Simulation summary

amorphous Si$_{3}$N$_{4}$ substrate covered with NH$_{2}$ at 4.3 per nm² and NH at 4.3 per nm², etch step (*N)SiF3 + HCl(g) → *NH + SiClF3(g) (HCl breaking the last Si-N back bond; once the site has reacted with 2 HF), Si site with initial Si-F bond lengths of 1.57, 1.58 and 1.59 Å and Si-N of 1.68 Å, cleavage of the 1.68 Å bond, 1.16 nm² surface cell by HSE06-D3(BJ)//r2SCAN+rVV10 (remark: one patch of a glass that a learned potential made; one site of one small amorphous model; the reference surface relaxed to a lower form; the surface is metastable, as it has a lower form) → calculated gap of the thin slab with its surface states (before the step) 4.88 eV, highest occupied level of the slab (before the step, relative to vacuum) -5.74 eV, lowest unoccupied level of the slab (before the step, relative to vacuum) -0.86 eV
amorphous In-Zn-O with In:Zn = 1:1, O atom (bonded to 1 In and 3 Zn; 3.84 Å from the defect) at an O vacancy holding one H (charge +1; as H on metal; the missing O was bonded to 1 In and 3 Zn; nearest metals In at 1.8 Å, Zn at 2.1 Å, Zn at 2.3 Å, Zn at 3.1 Å and Zn at 3.3 Å) by DFT-r2SCAN (remark: such values missed their lab check; a learned potential made the glass; includes a lasting rearrangement of the glass) → quadrupole coupling C_Q of ¹⁷O 2.90 MHz, field-gradient asymmetry η 0.82